Simulation summary

| crystal | symmetry | method | remark | formation energy per atom [eV per atom] |
|---|---|---|---|---|
| Rb3BrI2 | P-3m1 | PBEsol+D3(BJ) | - | -1.89 |
| NbGa | Cmcm | DFT-PBEsol | - | -0.38 |
| Ga5N2P3 | R3m | DFT-PBEsol | - | -0.24 |
| AuCa2Sn | P4/mmm | rev-vdW-DF2 | doubtful: it includes the strain energy of another functional's geometry | -0.78 |
| Fr2Ga2OSb2 | C2/m | DFT-HSE06 | - | -0.74 |
| ordered Zr0.5Ti1.5BS | P3m1 | DFT-PBEsol | - | -1.19 |
| BiLu2O6Sb | R3 | MACE-MPA-0+D3(BJ) (machine-learned potential) | - | -2.67 |
| Cu2CoSiSe2Te2 | C2 | DFT-HSE06 | not the ground state; doubtful: it includes the strain energy of another functional's geometry | -0.39 |
| As4Ga2Sr3 | C2/m | DFT-PBEsol | - | -0.83 |
| Nb3Si4Ti3 | Amm2 | AM05 | doubtful: it includes the strain energy of another functional's geometry | -0.84 |
| NbPt4V3 | I4/mmm | optPBE-vdW | - | -0.56 |
| ordered SbSeBr0.75Cl0.25 | Cm | PBEsol+D3(BJ) | doubtful: it includes the strain energy of another functional's geometry | -0.52 |
| Ag3FTe | R3 | r²SCAN+D3(BJ) | doubtful: it includes the strain energy of another functional's geometry | -0.48 |
| Li4ZnCuAl2 | Cmmm | N12 | - | -0.08 |
| FeRu2V5 | Cmmm | PET-OMat-S (machine-learned potential) | - | -0.25 |
| MoSe4Ta | P-6m2 | rVV10 | - | -0.65 |
| SrAl2C2 | P-3m1 | rSCAN | - | -0.26 |
| In2MgSe2Te2 | P1 | r²SCAN+D4 | - | -0.77 |
| Ga2OsTi | F-43m | vdW-DF-C09 | doubtful: it includes the strain energy of another functional's geometry | -0.19 |
| ordered Cd0.25Hg0.25Zn0.5Te | P-42m | DFT-HSE06 | doubtful: it includes the strain energy of another functional's geometry | -0.52 |
| Pb2ZnSeTe2 | I-4m2 | DFT-HSE06 | - | -0.37 |
| BiO4Sc | C2/c | DFT-r2SCAN | - | -2.10 |
| Ge2NiZr | P4/nmm | r²SCAN+rVV10 | - | -0.62 |
| Ca3Nb2O8 | C2/m | DFT-r2SCAN | - | -3.17 |
| Cu2GeMgSeTe3 | Cm | DFT-r2SCAN | - | -0.39 |
| Au3GeY | P4mm | GAM | - | -0.18 |
| RhSr2 | Fm-3m | PET-OMat-S (machine-learned potential) | - | -0.12 |
| Co10TiAl | Imm2 | PET-OMat-S (machine-learned potential) | - | -0.12 |
| InGa5AlSb7 | R3m | DFT (LDA) | - | -0.14 |
| BaMg2Sb2 | C2/c | DFT-r2SCAN | - | -0.86 |
| Cl6Cs2GeZn | Fm-3m | PET-OMAD-S (machine-learned potential) | - | -1.45 |
| Na2SnTe4Zr | P2/m | DFT-r2SCAN | - | -0.92 |